Computed values

r²SCAN predicts that a vanadium dopant on a molybdenum site (site 4 of 5) in Ta2WMo5N8 (space group P3m1) (6.67% V doping) has an electronic DOS in a window of about ±0.4 eV centered on the Fermi energy of 0.341 states/eV per atom.
r²SCAN gives Sn substituting for Ga (site 1 of 3) in Y2Cu3InGa4 (space group C222) (1 in 12) an a-axis length of 5.807 angstrom, a unit-cell parameter b of 5.822 angstrom, a cell parameter along the c axis of 10.74 angstrom, an average bond length at the dopant site (4 nearest neighbors) of 2.565 angstrom and a change in average atomic volume of 1.464 %.
PET-MAD-S 1.6+D3(BJ) (machine-learned potential) gives Sr6SeTe5 (space group C2/m) a Voigt–Reuss–Hill shear modulus of 23.71 GPa, an E_Hill of 58.80 GPa, a Poisson's ratio (Hill) of 0.240, a polycrystalline longitudinal sound velocity of 3.787 km/s, a transverse sound velocity vt of the polycrystalline aggregate of 2.215 km/s and a Debye temperature from elastic wave velocities of 222.3 K.
r²SCAN gives β-molybdenum digermanide (space group I4/mmm) an a-axis length of 3.319 angstrom, a cell parameter along the c axis of 8.190 angstrom, a ρ of 8.877 g/cm^3, an average distance from each atom to its closest neighbor of 2.663 angstrom and a smallest interatomic separation of 2.648 angstrom. When it is measured, a = 3.313, c = 8.195 Å (β, X-ray diffraction) and the density is 8.91 g/cm³ (β, MoSi2 type, X-ray).
GGA-PBEsol predicts that the (11-20) LaPt4CuGa2 surface (space group R-3m) (4.2 Å thick layer) (remark: doubtful) has an electronic DOS in a window of about ±0.2 eV centered on the Fermi energy of 0.488 states/eV per atom.
DD-RSH-CAM predicts that Sb substituting for Se in Mg3HgSe4 (space group P-43m) (1 in 16) (remark: doubtful: the run may have ended in a false, metastable or unconverged electronic or spin state) has a theoretical largest spacing between adjacent energy levels near the Fermi level of 1.398 eV and a theoretical E_gap (HOMO-LUMO) of 0.000 eV.
PET-OMat-S (machine-learned potential) gives a neutral native phosphorus interstitial in CaTiP2O8 (space group C2/m) (36-atom cell, μi = μi(pure element)) a defect formation enthalpy ΔHf of 3.30 eV.
HISS+SOC gives the (010) MgCd2STe2 surface (space group Cm) (11.0 Å thick layer) an electron affinity χ of 3.48 eV.
GGA-PBEsol gives the (001) W2Mo13 surface (space group P-1) (12.8 Å thick layer) (remark: doubtful: a label or description may not fit the structure that was computed) an electronic DOS in a window of about ±0.2 eV centered on the Fermi energy of 0.723 states/eV per atom.
PBEsol+D3(BJ) gives the (11-20) surface of KZnP (space group P63/mmc) (6.1 Å film) a surface energy γ of 1.03 J m⁻².
rVV10 gives a neutral missing sulfur atom (site 6 of 6) in HfSnS3Te (space group Cm) (periodic cell with 24 atoms) an electronic DOS in a window of about ±0.4 eV centered on the Fermi energy of 0.401 states/eV per atom.
MACE-MPA-0 (machine-learned potential) predicts that LaCuIn (space group P-62m) has an E_f of -0.40 eV/atom.
HSE gives the (100) TaAsO5 surface (space group P4/n) (16.6 Å thick layer) an electron affinity χ of 4.56 eV.
HSE gives the (010) copper cadmium germanium selenide surface (space group Pmn21) (13.7 Å thick layer) an electron affinity χ of 4.49 eV.
MS-PBEl gives a neutral tantalum-on-palladium antisite defect (site 3 of 4) in MgTa2Pd9 (space group P4/mmm) (periodic cell with 24 atoms) an electronic DOS in a window of about ±0.4 eV centered on the Fermi energy of 0.383 states/eV per atom.
DFT-LDA gives Pd substituting for Pt (site 1 of 2) in Pt4Au3 (space group R-3m) (6.25% Pd) an electronic DOS in a window of about ±0.4 eV centered on the Fermi energy of 0.992 states/eV per atom.
GGA-PBEsol gives Y3RuGa3Ge2 (space group P-62m) (remark: without LO-TO splitting) an ω_max(Γ) of 222 cm⁻¹.
GGA-PBEsol predicts that a neutral aluminum-on-arsenic antisite defect (site 4 of 4) in Ga3Al2PAs4 (space group P1) (periodic cell with 30 atoms) has a theoretical largest spacing between adjacent energy levels near the Fermi level of 0.569 eV and a theoretical E_gap (HOMO-LUMO) of 0.000 eV.
GGA-PBEsol predicts that a germanium dopant on a phosphorus site (site 1 of 2) in In3PAs2 (space group Pm) (1 in every 4 substituted) has an energy of substitution of 1.18 eV.
HSE predicts that Nb6Mo6Pb2SiGe (space group R3) has an E_f of -0.12 eV/atom.
r²SCAN gives the (010) Nb2Te3 surface (space group P21/m) (8.9 Å thick layer) an E_vac − EF of 4.71 eV.
PET-MAD-S 1.6 (machine-learned potential) predicts that a neutral tellurium-on-titanium antisite defect (next to 6 Se) in ZrTiSe3Te (space group Pm) (24-atom cell, μi = μi(pure element)) (remark: doubtful: it includes the strain energy of another functional's geometry) has a defect formation enthalpy ΔHf of 4.37 eV.
r²SCAN gives a zirconium dopant on a tantalum site in TaWMoCo9 (space group R3m) (1 in every 4 substituted) an energy of substitution of 0.31 eV.
GGA-PBEsol predicts that the (001) ScMnGe surface (space group P4/nmm) (6.7 Å thick layer) has an E_vac − EF of 3.16 eV.